Task: estimate the DFT (r2SCAN) result for a neutral germanium monovacancy in ZnIn2GeN4 in I-42m, no. 121.
Answer: vacancy-induced change in total magnetic moment 0.00 Bohr magnetons

Task: estimate the DFT (r2SCAN) result for a neutral cadmium monovacancy in CsCdP in Cmcm, no. 63.
Answer: vacancy-induced change in total magnetic moment 0.00 Bohr magnetons

Task: estimate the DFT (r2SCAN) result for a neutral N vacancy in Li2CaHf2N4 in R-3m.
Answer: vacancy-induced change in total magnetic moment 0.00 Bohr magnetons

Task: estimate the r²SCAN+rVV10 result for a neutral nitrogen monovacancy in Sc2ZrN2 in R-3m, no. 166.
Answer: vacancy-induced change in total magnetic moment 1.63 Bohr magnetons